1. Sr2SnO4 (space group Cmce): DFT-r2SCAN electron density-of-states effective mass 0.40 m₀, smallest principal value of the conduction-band effective mass tensor 0.37 m₀, m*<sub>e</sub> along the heaviest axis 0.51 m₀, energy separation to the next conduction band at the CBM 2.31 eV, density of states effective mass of holes m<sub>dh</sub> 7.92 m₀, smallest principal effective mass of holes 3.65 m₀